Compound & System & Method & Remark & Result \\
\hline
wet-chemical Si-H bond oxidation by aqueous H$_{2}$O$_{2}$ in a Si(GeH$_{3}$)$_{2}$(OH)-H cluster representing SiGe & 3 extra explicit H2O, [etchant] = 1 M, multistep oxidation pathway & PBE0-D3(BJ)/SMD//B3LYP-D4 & this method missed its lab check; in ωB97M-V/SMD it lies below a neighboring minimum, so is no barrier from that side & relative Gibbs energy of TS1 (Si-O bond forming and H transfer, 25 °C, separated reactants taken as zero) 79.5 kJ/mol \\
aqueous-phase oxidation of GeHF$_{2}$-SiH$_{3}$ (a cluster representing SiGe) at the Ge-Si bond by the HO$_{2}$⁻ ion & 3 extra explicit H2O, [etchant] = 1 M, multistep oxidation pathway & ωB97M-V/C-PCM//B3LYP-D4 & this method missed its lab check; no saddle was found, so a constrained structure stands in for it & ΔG of TS1 for Ge-O bond formation at 25 °C with respect to the separate reactants 17.1 kJ/mol \\
the aqueous oxidation of the Si-Si bond of Si(OH)F-Si on an edge of a ten-atom cage cut from silicon and capped with H, as on a (100) face (a cluster model of silicon) by H2O2 & 3 further explicit waters, etchant at 1 mol/L, multistep oxidation & ωB97M-V/SMD//B3LYP-D4 & this method missed its lab check; in ωB97M-V/SMD it lies below a neighboring minimum, so is no barrier from that side & relative Gibbs energy of TS1 (Si-O bond forming and H transfer, 25 °C, separated reactants taken as zero) 42.4 kJ/mol \\
Si–C bond cleavage by aqueous OH⁻ in the low-k organosilicate cluster model SiF$_{3}$-CH$_{3}$ & with 4 extra explicit water molecules and 1 M etchant, via an associative route & ωB97M-V/SMD//B3LYP-D4 & this method missed its lab check; in ωB97M-V/SMD it lies below a neighboring minimum, so is no barrier from that side & relative Gibbs energy of TS1 (Si-O bond forming and H transfer, 25 °C, separated reactants taken as zero) 31.8 kJ/mol \\
aqueous-phase oxidation of Si(GeH$_{3}$)$_{2}$F-GeH$_{3}$ (a model cluster for SiGe) with H$_{2}$O$_{2}$ at the Si-Ge bond & 3 extra explicit H2O, [etchant] = 1 M, multistep oxidation pathway & PBE0-D3(BJ)/SMD//B3LYP-D4 & this method missed its lab check; in ωB97M-V/SMD it lies below a neighboring minimum, so is no barrier from that side & relative Gibbs energy of TS1 (Si-O bond forming and H transfer, 25 °C, separated reactants taken as zero) 48.9 kJ/mol \\
wet-etch step in which H$_{3}$PO$_{4}$ in water breaks the Si-O bond of the SiO$_{2}$ cluster model Si(OSiH$_{3}$)(OH)$_{2}$-OSiH$_{3}$ & with 3 extra explicit water molecules and 1 M etchant, via an associative route & PBE0-D3(BJ)/SMD//B3LYP-D4 & this method missed its lab check; in ωB97M-V/SMD it lies below a neighboring minimum, so is no barrier from that side & relative Gibbs energy of TS1 (Si-O bond forming and H transfer, 25 °C, separated reactants taken as zero) 53.6 kJ/mol; free energy of the third transition state (Si-O bond breaking) with respect to the isolated reactants at 25 °C 56.4 kJ/mol \\
the aqueous cleavage of the Si-O bond of SiF3-OB(OH)2 (a cluster model of borosilicate glass) by H3PO4 & 3 further explicit waters, etchant at 1 mol/L, associative path & ωB97M-V/SMD//B3LYP-D4 & this method missed its lab check; in ωB97M-V/SMD it lies below a neighboring minimum, so is no barrier from that side & ΔG of TS1 for Si-O bond formation at 25 °C with respect to the separate reactants 27.2 kJ/mol; ΔG(TS3, H transfer) vs. separated reactants at 25 °C 9.1 kJ/mol; ΔG(isolated reactants → H-transfer TS4) at 25 °C 21.0 kJ/mol; Gibbs energy of the fifth transition state relative to the separated reactants (Si-O breaks and H transfer, 25 °C) 24.2 kJ/mol \\
Si-F bond cleavage in SiH$_{2}$(SiH$_{3}$)-F (cluster model of halogen-etched Si) by aqueous OH⁻ & with 3 extra explicit water molecules and 1 M etchant, via an associative route & ωB97M-V/C-PCM//B3LYP-D4 & this method missed its lab check; no saddle was found, so a constrained structure stands in for it; in ωB97M-V/SMD it lies below a neighboring minimum, so is no barrier from that side & relative Gibbs energy of TS1 (Si-O bond forming and H transfer, 25 °C, separated reactants taken as zero) 36.7 kJ/mol \\
splitting of the Si–Br bond in Si(SiH$_{3}$)$_{3}$–Br (a cluster mimicking Si after halogen-based etching) by molecular water under aqueous conditions & model with 3 extra explicit waters, reacting associatively in pure water & r2SCAN-D4/SMD//B3LYP-D4 & this method missed its lab check; no saddle was found, so a constrained structure stands in for it & ΔG of TS1 for Si-O bond formation at 25 °C with respect to the separate reactants 25.9 kJ/mol \\
aqueous Si-Ge scission with HF$_{2}$⁻ as the etching species (Si(GeH$_{3}$)F$_{2}$-GeH$_{3}$ cluster for SiGe) & with 3 extra explicit water molecules and 1 M etchant, via an associative route & ωB97M-V/C-PCM//B3LYP-D4 & this method missed its lab check; in ωB97M-V/SMD it lies below a neighboring minimum, so is no barrier from that side & ΔG of TS1 for Si-F bond formation at 25 °C with respect to the separate reactants 18.1 kJ/mol \\
the aqueous cleavage of the Si-Si bond of Si(OSiH3)3-SiH3 (a cluster model of silicon under its native oxide) by F⁻ & 3 further explicit waters, etchant at 1 mol/L, associative path & r2SCAN-D4/SMD//B3LYP-D4 & this method missed its lab check; in ωB97M-V/SMD it lies below a neighboring minimum, so is no barrier from that side & ΔG of TS1 for Si-F bond formation at 25 °C with respect to the separate reactants 37.0 kJ/mol \\
acid hydrolysis of the Si–C bond in SiF$_{3}$-CH$_{2}$SiH$_{3}$ (a cluster model of SiC or SiCO) by H$_{3}$O⁺ in aqueous solution & with 3 extra explicit water molecules and 1 M etchant, via an associative route & r2SCAN-D4/SMD//B3LYP-D4 & this method missed its lab check; in ωB97M-V/SMD it lies below a neighboring minimum, so is no barrier from that side; the vibrations don't confirm a saddle; probably too high, as the hydronium must stay beside the bond & ΔG of TS1 for Si-O bond formation at 25 °C with respect to the separate reactants 61.9 kJ/mol \\
oxidation of the Ge–H bond in GeF$_{3}$-H by peracetic acid in aqueous solution & 3 extra explicit H2O, [etchant] = 1 M, multistep oxidation pathway & LC-ωPBE-D3(BJ)/SMD//B3LYP-D4 & this method missed its lab check; no saddle was found, so a constrained structure stands in for it; in ωB97M-V/SMD it lies below a neighboring minimum, so is no barrier from that side & relative Gibbs energy of TS1 (Ge-O bond forming and H transfer, 25 °C, separated reactants taken as zero) 34.9 kJ/mol \\
the aqueous cleavage of the Si-Si bond of Si(OH)3-SiH3 (a cluster model of silicon) by water & 1 further explicit water, in pure water, associative path & LC-ωPBE-D3(BJ)/SMD//B3LYP-D4 & this method missed its lab check; in ωB97M-V/SMD it lies below a neighboring minimum, so is no barrier from that side & ΔG of TS1 for Si-O bond formation at 25 °C with respect to the separate reactants 70.6 kJ/mol \\
reaction of Si(OH)$_{3}$-OPO(OH)$_{2}$ (phosphosilicate glass model cluster) with liquid water to break the Si–O bond & model with 3 extra explicit waters, reacting associatively in pure water & PBE0-D3(BJ)/SMD//B3LYP-D4 & this method missed its lab check; in ωB97M-V/SMD it lies below a neighboring minimum, so is no barrier from that side & ΔG of TS1 for Si-O bond formation at 25 °C with respect to the separate reactants 12.1 kJ/mol \\
the aqueous cleavage of the Ge-Si bond of GeH(SiH3)F-SiH3 (a cluster model of SiGe) by OH⁻ & 3 further explicit waters, etchant at 1 mol/L, associative path & r2SCAN-D4/SMD//B3LYP-D4 & this method missed its lab check; in ωB97M-V/SMD it lies below a neighboring minimum, so is no barrier from that side & G$_{rel}$ of the 1st TS (Ge–O formation with 2-fold H transfer, 25 °C, separated reactants as reference) 26.1 kJ/mol \\
F⁻-assisted reaction SiF$_{3}$-OSiH$_{3}$ + H2O (aq, Si-O cleavage, SiO$_{2}$ cluster model) & with 3 extra explicit water molecules and 1 M etchant, via an associative route & r2SCAN-D4/SMD//B3LYP-D4 & this method missed its lab check; no saddle was found, so a constrained structure stands in for it; in ωB97M-V/SMD it lies below a neighboring minimum, so is no barrier from that side & ΔG of TS1 for Si-F bond formation at 25 °C with respect to the separate reactants 15.3 kJ/mol \\
aqueous-phase oxidation of SiH$_{2}$(OH)-Ge(GeH$_{3}$)$_{3}$ (a model cluster for SiGe) with H$_{2}$O$_{2}$ at the Si-Ge bond & 3 extra explicit H2O, [etchant] = 1 M, multistep oxidation pathway & r2SCAN-D4/SMD//B3LYP-D4 & this method missed its lab check; in ωB97M-V/SMD it lies below a neighboring minimum, so is no barrier from that side & G$_{rel}$ of the 1st TS (Si–O formation with 2-fold H transfer, 25 °C, separated reactants as reference) 57.3 kJ/mol; free energy at 25 °C of the second activated complex (2 hydrogen transfers) relative to the sum of the individual reactant free energies 55.3 kJ/mol \\
the aqueous cleavage of the Si-N bond of SiF3-N(SiH3)2 (a cluster model of silicon nitride) by NH2O⁻ & 3 further explicit waters, etchant at 1 mol/L, associative path & r2SCAN-D4/SMD//B3LYP-D4 & this method missed its lab check; no saddle was found, so a constrained structure stands in for it; in ωB97M-V/SMD it lies below a neighboring minimum, so is no barrier from that side & ΔG of TS1 for Si-N bond formation at 25 °C with respect to the separate reactants 31.4 kJ/mol \\
the aqueous cleavage of the Si-Ge bond of SiH(OH)2-GeH3 (a cluster model of SiGe) by water & 3 further explicit waters, in pure water, associative path & ωB97M-V/SMD//B3LYP-D4 & this method missed its lab check; in ωB97M-V/SMD it lies below a neighboring minimum, so is no barrier from that side & ΔG of TS1 for Si-O bond formation at 25 °C with respect to the separate reactants 51.6 kJ/mol; ΔG(TS3, H transfer) vs. separated reactants at 25 °C 63.3 kJ/mol; ΔG(isolated reactants → H-transfer TS4) at 25 °C 42.1 kJ/mol \\
the aqueous cleavage of the Si-H bond of Si(GeH3)F2-H (a cluster model of SiGe) by HF2⁻ & 3 further explicit waters, etchant at 1 mol/L, associative path & LC-ωPBE-D3(BJ)/SMD//B3LYP-D4 & this method missed its lab check; in ωB97M-V/SMD it lies below a neighboring minimum, so is no barrier from that side & ΔG of TS1 for Si-F bond formation at 25 °C with respect to the separate reactants 24.1 kJ/mol \\
cleavage of the Si–N bond of the silicon nitride cluster model Si(NH$_{2}$)$_{2}$F-NHSiH$_{3}$ by NH$_{3}$ in aqueous solution & with 3 extra explicit water molecules and 1 M etchant, via an associative route & PBE0-D3(BJ)/SMD//B3LYP-D4 & this method missed its lab check; the vibrations don't confirm a saddle & relative Gibbs energy of TS1 (Si-O bond forming and H transfer, 25 °C, separated reactants taken as zero) 46.2 kJ/mol \\
the aqueous oxidation of the Si-Ge bond of SiHF2-GeH3 (a cluster model of SiGe) by HO2⁻ & 3 further explicit waters, etchant at 1 mol/L, multistep oxidation & PBE0-D3(BJ)/SMD//B3LYP-D4 & this method missed its lab check; no saddle was found, so a constrained structure stands in for it; in ωB97M-V/SMD it lies below a neighboring minimum, so is no barrier from that side & ΔG of TS1 for Si-O bond formation at 25 °C with respect to the separate reactants 20.4 kJ/mol \\
aqueous etch step in which F⁻ breaks the Ge-O bond of GeH$_{3}$-OH & with 3 extra explicit water molecules and 1 M etchant, via an associative route & DLPNO-CCSD(T)/CBS//B3LYP-D4 plus ωB97M-V/SMD solvation & this method missed its lab check; no saddle was found, so a constrained structure stands in for it & ΔG of TS1 for Ge-F bond formation at 25 °C with respect to the separate reactants 50.9 kJ/mol; Gibbs free energy of TS2 (Ge–O bond cleavage with H transfer) relative to the separated reactants at 25 °C 90.2 kJ/mol \\
F⁻-assisted reaction GeH$_{2}$(SiH$_{3}$)-SiH$_{3}$ + H2O (aq, Ge-Si cleavage, SiGe cluster model) & microsolvated by 3 additional H2O, c(etchant) = 1 mol/L, direct path without an adduct & ωB97M-V/C-PCM//B3LYP-D4 & this method missed its lab check; no saddle was found, so a constrained structure stands in for it & TS1 Gibbs energy at 25 °C referenced to the separated reactants (germanium–oxygen bond formation, germanium–silicon bond cleavage and hydrogen transfer) 167.4 kJ/mol \\
aqueous cleavage of the Ge-O bond of GeH2(GeH3)-OH (a cluster model of germanium) by HF with H3O⁺ & associative mechanism, 3 additional explicit waters, preformed etchant complex at 1 mol/L & ωB97M-V/C-PCM//B3LYP-D4 & this method missed its lab check; in ωB97M-V/SMD it lies below a neighboring minimum, so is no barrier from that side & relative Gibbs energy of TS1 (Ge-F bond forming and H transfer, 25 °C, separated reactants taken as zero) 7.8 kJ/mol \\
aqueous cleavage of the Si-N bond of Si(NHSiH3)2F-NHSiH3 (a cluster model of silicon nitride) by H2O2 (keeping its O-O bond) & with 3 extra explicit water molecules and 1 M etchant, via an associative route & PBE0-D3(BJ)/SMD//B3LYP-D4 & this method missed its lab check; in ωB97M-V/SMD it lies below a neighboring minimum, so is no barrier from that side & relative Gibbs energy of TS1 (Si-O bond forming and H transfer, 25 °C, separated reactants taken as zero) 58.6 kJ/mol; ΔG of TS2 vs. separated reactants (H transfer, 25 °C) 58.1 kJ/mol \\
aqueous cleavage of the Si-Si bond of SiH2(OH)-SiH2CH3 (a cluster model of carbon-doped silicon) by HF & with 3 extra explicit water molecules and 1 M etchant, via an associative route & ωB97M-V/SMD//B3LYP-D4 & this method missed its lab check; in ωB97M-V/SMD it lies below a neighboring minimum, so is no barrier from that side & G$_{rel}$ of the 1st TS (Si–F formation with 2-fold H transfer, 25 °C, separated reactants as reference) 57.4 kJ/mol \\
the aqueous cleavage of the In-O bond of In(OH)2(H2O)-OIn(OH)2(H2O) (a cluster model of In2O3) by HO2⁻ (keeping its O-O bond) & 3 further explicit waters, etchant at 1 mol/L, a path on which the metal first binds the new group & PBE0-D3(BJ)/SMD//B3LYP-D4 & this method missed its lab check; no saddle was found, so a constrained structure stands in for it; includes the metal's uptake of water; the metal may hold too few waters; forms with a further bridge, which can be much lower, were left out & ΔG of TS1 for In-O bond formation at 25 °C with respect to the separate reactants -48.8 kJ/mol \\
aqueous Ge-H hydrolysis of the SiGe model cluster Ge(SiH$_{3}$)$_{2}$F-H by H2O & model with 3 extra explicit waters, reacting associatively in pure water & ωB97M-V/SMD//B3LYP-D4 & this method missed its lab check; no saddle was found, so a constrained structure stands in for it & ΔG of TS1 for Ge-O bond formation at 25 °C with respect to the separate reactants 23.6 kJ/mol \\
Ge–H bond-breaking reaction between the F⁻ anion and GeF$_{3}$-H with water as solvent & with 3 extra explicit water molecules and 1 M etchant, via an associative route & DLPNO-CCSD(T)/CBS//B3LYP-D4 plus ωB97M-V/SMD solvation & this method missed its lab check; no saddle was found, so a constrained structure stands in for it & relative Gibbs energy of TS1 (Ge-O bond forming and H transfer, 25 °C, separated reactants taken as zero) 56.4 kJ/mol \\
SiH$_{2}$F-GeH$_{3}$ + CH3C(O)OOH reaction in water (Si-Ge bond oxidation, cluster model of SiGe) & 3 extra explicit H2O, [etchant] = 1 M, multistep oxidation pathway & LC-ωPBE-D3(BJ)/SMD//B3LYP-D4 & this method missed its lab check; in ωB97M-V/SMD it lies below a neighboring minimum, so is no barrier from that side & relative Gibbs energy of TS1 (Si-O bond forming and H transfer, 25 °C, separated reactants taken as zero) 33.4 kJ/mol \\